Computed values

formula	symmetry	case	method	remark	result
zincblende gallium(III) phosphide	F-43m	point defect P_Ga, charge -1, spin 1/2, about C3v symmetry, nucleus: Ga with 4 P at 2.32 to 2.38 Å, 4.66 Å from the atom with the most spin, mean of 3 alike	r2SCAN on HSE06 geometries	the isotropic part lacks core polarization; in a test radical the isotropic part was over 25% off the all-electron value	Fermi contact term for ⁶⁹Ga -5.06 MHz; dipolar hyperfine coupling T(⁶⁹Ga) (A∥ = A_iso + 2T) 0.38 MHz
surface-hydroxylated m-ZrO2(-111) (4.5 OH_br/nm²)	-	Si atom (bonded to 4 H, and to 2 O of the surface) of intact adsorbed SiH4, coverage 0.75 × 10¹⁴ cm⁻²	PBEsol ΔSCF on r2SCAN+rVV10 geometries	its lab check passed, but had no case like this; a bond of the surface opens	Si 2p3/2 BE (vs. E_vac of the adsorbate-free surface, one-point calibration to experiment) 105.14 eV
interstitial O2 in an amorphous In–Ga–Zn oxide with atomic ratio In:Ga:Zn = 1:4:1	-	mean over sites beside voids	HISS	a learned potential made the glass; not checked against measurements; it may sooner change its charge at most sites; a lower hop is often missed; one hop doesn't show how mobile it is	lowest single-hop migration barrier of O2 in charge state 0 2.32 eV
reaction Ti(N(CH3)2)3(Cp)* → Ti(N(CH3)2)2(Cp)* + N(CH3)2* on Si-terminated C54-TiSi2(111) precovered with 7.7 CH3 per nm²	-	surface cell area 1.82 nm²	optB88-vdW//rev-vdW-DF2	the same calculation in rev-vdW-DF2 missed its lab check on clean surfaces' barriers; the barrier may be too high, as the path starts above the reactants' lowest state; the surface itself rearranges; the layer rearranges into a higher form than its reference, and a lower one may exist	TS energy vs. gas-phase reactant 1.33 eV
SiH3CH3 adsorbed on the Si-terminated (10-12) face of NbSi2 after preadsorption of 7.8 CH3O species per nm²	-	surface cell area 1.53 nm²	RPBE//rev-vdW-DF2	the same calculation in rev-vdW-DF2 missed its lab check on clean surfaces; the surface itself rearranges; an adsorbed state may be short-lived; it binds differently on the clean surface	weakening of adsorption relative to the clean surface (positive if weaker) 0.24 eV
amorphous Ga-Zn oxide (Ga:Zn = 1:5)	-	Ga atom (neighbours O at 1.78, 1.80 and 1.81 Å; nearest metal Zn at 2.87 Å; 1.88 Å from the defect) at an O vacancy (charge +2; the missing O was bonded to 2 Ga and 1 Zn; nearest metals Ga at 1.9 Å, Zn at 2.2 Å, Zn at 3.3 Å, Zn at 3.5 Å and Zn at 3.5 Å)	HSE06 on r2SCAN geometries	such values missed their lab check; a learned potential made the glass; includes a lasting rearrangement of the glass	⁷¹Ga quadrupole coupling constant (C_Q) 63.4 MHz; η_Q 0.14
β-Si3N4(0001) with 6.0 NH2 and 6.0 NH per nm²	-	Si atom (in Cl4Si2; bonded to Cl and Si, and to N of the surface) of the adsorbed product of the step N-Si(SiCl3)Cl2* + H → N-Si(SiCl3)Cl* + HCl (earlier: Si2Cl6 binds at N-H and loses Cl as HCl; SiCl3 = trichlorosilyl), coverage 0.67 per nm²	r2SCAN ΔSCF on r2SCAN+rVV10 geometries	not checked against measurements; the product may have lower forms; less sure, as electrons probably drifted into a level that the hole pulls down	ΔBE(Si 2p3/2) vs. Si bonded to 3 Cl and Si in Si2Cl6(g) -3.74 eV; Si 2p3/2 final-state shift vs. Si with 3 Cl and one Si as nearest neighbors in Si2Cl6 vapor -1.31 eV
cubic metallic rhodium	Fm-3m	vacancy-mediated migration of Y, replacing rhodium, with a rhodium-site vacancy as its partner	r²SCAN	-	Bader charge on Y at the saddle point 1.62 e; local magnetic moment on Y in the transition state 0 μ_B; relaxation volume ΔV_rel at the transition state 7.4 Å^3; minimum Y-Rh distance at the transition state 2.67 Å
SiHCl3* on Co/Si-terminated CoSi(100) with 1.9 EtCp/nm²	-	surface cell area 1.56 nm²	rev-vdW-DF2	it may split as it lands	smallest bond length between Cl of the adsorbate and Co of the surface 2.45 Å; d_max(Cl-Si) within the adsorbate 2.09 Å; intramolecular Si–H bond length of the adsorbed species 1.48 Å
OH-terminated SiO2(101) (α-cristobalite, single silanols, 4.9 OH nm⁻²)	-	etch step (*O)SiF(CH3)2 + HF(g) + NH3(g) → *OH + NH3(g) + SiF2(CH3)2(g) (HF breaking the last Si-O back bond, with NH3 as the proton's relay), 1.63 nm² surface cell	transition-state theory on HSE06-D3(BJ)//r2SCAN+rVV10 with a ωB97M-V cluster correction	r2SCAN+rVV10 missed its lab check on barriers; a barrierless path may exist; a higher saddle may lie on the way; a proton is already shared or passed in the adsorbed state; the products lie above the transition state	log10 of the elementary-step rate constant in s⁻¹ from the adsorbed state at T = 25 °C -3.2; log10 of the elementary-step rate constant in s⁻¹ from the adsorbed state at T = 250 °C 3.8; log10 of the elementary-step rate constant in s⁻¹ from the adsorbed state at T = 600 °C 7.5
wurtzite aluminium nitride	P63mc	(S_N–Mg_Al) defect complex, charge +1, spin 1/2, about Cs symmetry, nucleus: Al with 4 N at 1.87 to 1.90 Å, 4.63 Å from the atom with the most spin, mean of 2 alike	DD-PBE0 on HSE06 geometries	the isotropic part lacks core polarization	isotropic component of the aluminum-27 hyperfine interaction -1.53 MHz; b(²⁷Al) = (A_∥ − A_iso)/2 1.13 MHz
reaction MoCp2Cl2* + Si* → MoCp2Cl* + SiCl* on Mo(110) precovered with 11.4 Si per nm²	-	surface cell area 1.75 nm²	rev-vdW-DF2	-	molybdenum-chlorine distance in the activated complex (bond being broken) 3.23 Å; length of the forming Cl-Si bond in the transition state 2.22 Å; TS imaginary mode frequency with a frozen slab (absolute value) 43 1/cm; net Bader charge of the adsorbate at the transition state 0.21 e; ZPVE correction to the forward barrier height -0.05 eV
amorphous Ga-Zn oxide (Ga:Zn = 5:1)	-	H atom (neighbours Ga at 1.68 Å (which has 4 O), Ga at 1.79 Å (4 O); nearest O at 2.43 and 2.60 Å) at an O vacancy holding two H (charge +2; as one H on metal and a hydroxyl; the missing O was bonded to 3 Ga; nearest metals Ga at 1.9 Å, Ga at 2.0 Å, Ga at 2.1 Å, Zn at 3.0 Å and Ga at 3.1 Å)	LAK on r2SCAN geometries	such values missed their lab check, which had only other elements; a learned potential made the glass	²H QCC (C_Q) 0.073 MHz; η_Q 0.35
amorphous As2Se3	-	reaction As-Se + HCl → As-Cl + H-Se of one molecule with one As-Se bond, at one 2.42 Å bond picked as typical, with the attacked As bonded to 3 Se, and the leaving Se to 2 As at an angle of 100° to the bond	r2SCAN on r2SCAN+rVV10 geometries	barely checked against measurements; a learned potential made the glass; probably about 0.2 eV too low, to judge by coupled cluster on molecules; a higher saddle may lie on the way	relative TS energy ΔE_TS (w.r.t. the gas-phase reactant and guest-free glass) 1.50 eV; reaction barrier measured from the molecule's most stable state beside the bond 0.42 eV
first transition state of silicon wet etching by F⁻, modelled as aqueous cleavage of the Si-Si bond of the cluster SiH(SiH3)2-SiH3	-	no further explicit waters, etchant at 1 mol/L, associative path; at this point: Si-F forms	B3LYP-D4/C-PCM	-	Si–Si(leaving group) distance 2.328 Å; magnitude of the imaginary wavenumber 82 1/cm; internuclear distance of the nascent Si–F bond 2.276 Å; angle between the forming bond and the leaving-group bond 74 °
Ga dangling bond (backed by two As and one O) with Si in place of the Ga near the interface of Al2O3 on cation-terminated In0.5Ga0.5As(001)	-	in In0.5Ga0.5As, 0.3 Å from the lower cation-terminated In0.5Ga0.5As(001)/Al2O3 interface (no. 2)	r²SCAN	one site in one model; shallow levels aren't counted	stable charge state q at E_F = E_V (In0.5Ga0.5As) 2 e; thermodynamically stable charge state at E_F = E_CBM in In0.5Ga0.5As 1 e
Pt(s) formation from PtF6(g) and 3 CH3CH(CH3)OH(g) with 3 CH3C(CH3)O(g) and 6 HF(g) as by-products	-	-	ωB97M(2) with measured sublimation enthalpies	the same calculation in ωB97M-V missed its lab check	reaction enthalpy at 298 K -8.94 eV
amorphous InGaZnO4 with 6.9 OH per nm²	-	band of the symmetric C-H stretch of CH3 bonded to C (2 modes per cell) at the reacting site before the step O-SiH2(NEt2)* + H2O → O-SiH2(OH)* + HNEt2 (earlier: SiH2(NEt2)2 binds at O-H and loses NEt2 as HNEt2), 1.2 nm² cell	rev-vdW-DF2	such values missed their lab check in r2SCAN+rVV10; one small patch, and a learned potential made the glass	harmonic band position averaged over modes with intensities as weights 2939 1/cm
P vacancy-H complex in the near-interface region of Al2O3 on In-terminated (001) InP	-	2.0 Å into the InP from interface 1, its upper cation-terminated (001) face against Al2O3	HSE06	one site in one model; includes a wider rearrangement of the stack; the passivant doesn't stay bonded at the defect; its depth differs with its charge; not checked against measurements	binding energy with respect to free atomic hydrogen (positive if favorable) for a Fermi level at the InP valence band edge 2.72 eV; H removal energy referenced to the free atom at E_F = (E_c + E_v)/2 of InP (positive if bound) 2.06 eV
parallel bilayer of CdI2-type ZnBr2 on ZrS2 sliding from AbC AbC to AbC BcA stacking	-	site letters run upward, cations lowercase and anions uppercase, layers constrained to equal in-plane lattice constants	LDA	not checked against measurements	peak interlayer shear stress out of AbC AbC stacking 349 MPa
Sr-doped polar orthorhombic (Pca2_1) HfO2 with Sr on 3.12% of cation sites, compensating vacancies on 1.56% and uncompensated vacancies on 1.56% of the O sites	-	zero stress, one Hf31SrO62 special quasirandom structure (SQS)	r2SCAN+rVV10	not checked against measurements	a-axis length 5.239 Å; b-axis lattice constant 5.018 Å; lattice parameter c 5.060 Å
a bilayer of α-In2Se3-type In2S3 (fourfold side down) on α-In2Se3-type In2S3 (fourfold side up) sliding from AcBbA BcCaB to AcBbA CaAbC stacking	-	under a vertical pressure of 1 GPa, sites lettered from the bottom, anions in capitals	rev-vdW-DF2	not checked against measurements	2D elastic coefficient C11 for an individual layer 78.2 N/m; 2D elastic coefficient C12 for an individual layer 28.0 N/m
wurtzite ZnO	P63mc	Ag on Zn's site next to a vacancy of Zn, charge -2, spin 1/2, about Cs symmetry	PBEsol on HSE06 geometries	-	combined contribution of all silver atoms to the net spin magnetisation 0.34 electrons; combined contribution of all oxygen atoms to the net spin magnetisation 0.57 electrons; combined contribution of all zinc atoms to the net spin magnetisation 0.09 electrons
F-43m GaP containing 3.9×10²⁰ cm⁻³ of Te_P defects (1.56% of P sites)	-	neutral dopants arranged periodically, fixed undoped r2SCAN cell, without spin-orbit interaction	TASK on r2SCAN geometries	not checked against measurements	Ω_cell × rms electron–dopant matrix element M_kk′ for k and k′ 1.15 Å⁻¹ apart at 0.03 eV from the band edge 160 eV Å³
amorphous Ga-Zn oxide (Ga:Zn = 2:1)	-	O atom (of those within 4 Å) whose 1s level changes most at an O vacancy (charge +2)	LAK with a full core hole on r2SCAN geometries	such values missed their lab check; a learned potential made the glass; some sites include a lasting rearrangement of the glass	9-site average of the K-shell photoabsorption threshold E_th of O in 3-fold Ga coordination (0.25 Mb crossing, 1 eV smearing, calibrated to the experimental ZnO peak position) 532.63 eV; photon energy at which the O K-edge cross-section first reaches 0.25 Mb, averaged over the 3 sites bonded to 3 Ga and 1 Zn (1 eV broadening, calibrated to the measured ZnO peak) 532.53 eV; photon energy at which the O K-edge cross-section first reaches 0.25 Mb, averaged over the 3 sites bonded to 1 Ga and 3 Zn (1 eV broadening, calibrated to the measured ZnO peak) 532.11 eV; spectral center of mass of the oxygen K-edge XAS within 528–548 eV, after 1 eV broadening and alignment to the measured ZnO peak, mean over 34 sites 538.63 eV; lowest O K-edge XAS centroid among 34 sites (528–548 eV window, 1 eV broadening, aligned to the experimental peak of ZnO) 538.29 eV; center of gravity of the O K-edge absorption spectrum between 528 and 548 eV (broadened by 1 eV, calibrated against the measured peak of ZnO, highest of 34 sites) 539.12 eV
4H-carborundum	P63mc	(Ti_Si–Si_C) defect complex, 4H, q = +1, point group C3v	RPBE at r2SCAN's lattice	-	mean Si–Si distance (defect Si to 3 neighbours) 2.196 Å
Ru(0001), with a quarter layer of O in hcp hollows (2×2)	-	surface Ru atom (bonded to H and 9 Ru; 1.2 Å below the adsorbate-free surface's top heavy atom; one of 2 alike) beside intact adsorbed ZnEt2, coverage 0.57 per nm²	RPBE ΔSCF on r2SCAN+rVV10 geometries	its lab check passed, but had no case like this; at best metastable, as a reacted form is lower	Ru 3d5/2 BE (vs. E_F, one-point calibration to experiment) 279.58 eV; Ru 3d5/2 CLS relative to the substrate component -0.41 eV
clean GaAs(001)-(2×4)β2	-	reaction Si2H6(g) → SiH3* + SiH3* (dissociative adsorption; SiH3 goes to the Ga atom and SiH3 to the As atom) at a threefold atom at the trench's edge and the dimer atom that it bears (bare Ga and bare As), 2.55 nm² surface cell	r2SCAN+rVV10	-	ΔZPE‡ (transition state minus adsorbed state) -0.04 eV; change in the transition-state energy on including ZPE, versus separated reactants -0.03 eV; zero-point vibrational contribution to ΔE_ads in the pre-reaction state 0.02 eV; zero-point vibrational contribution to the energy of reaction, with the separated reactants as the zero of energy and the product as the final state 0.03 eV
alpha-aluminium oxide	R-3c	point defect Zr_Al, neutral charge state, 1 unpaired electron, defect concentration 1 × 10²⁰ cm⁻³, T = 300 K, RTA	PBEsol (partly with r2SCAN force constants) + T-matrix and Boltzmann transport	the same calculation in r2SCAN missed its lab check; leaves out scattering by the defect's spin or reorientation; sensitive to a small gap between the defect's levels	phonon frequency f_50 at 50% of the accumulated κ_ph 4.3 THz; mean free path below which phonons carry 50% of the heat 35 nm
lone Pt adatom on biaxially stretched single-layer WSe2 (3% tensile strain)	-	-	r2SCAN+rVV10	-	distance to the closest Se atom at the transition state for the easiest surface hop 2.40 Å; adatom height at the transition state of the easiest hop, relative to the clean surface's outermost atom 1.57 Å; atoms-in-molecules (AIM) charge at the saddle point of the minimum-barrier hop -0.09 e; magnitude of the adatom's Hirshfeld spin moment at the transition state of the lowest-barrier hop 0.00 μ_B
CrF4⁺ formation from gas-phase CrOF4 (e⁻ + CrOF4 → CrF4⁺ + O + 2e⁻)	-	-	CCSD(T)//ωB97X-D3(BJ)	not checked against measurements; some of this molecule's thresholds have a large triples correction	minimum energy thermochemically required for the reaction at 0 K 14.03 eV
amorphous oxide with a metal composition of In:Ga:Zn = 3:1:1	-	O atom (bonded to 2 In and 2 Ga; 3.82 Å from the defect) at interstitial H (charge -1; as a hydroxyl; nearest metals Ga at 2.6 Å, Ga at 2.7 Å, In at 2.7 Å, In at 2.8 Å and In at 3.2 Å)	HSE06 on r2SCAN geometries	such values missed their lab check; a learned potential made the glass; metals trap two of the electrons, and in HSE06 such forms are almost never as stable as charge +1	oxygen-17 quadrupolar coupling C_Q 4.88 MHz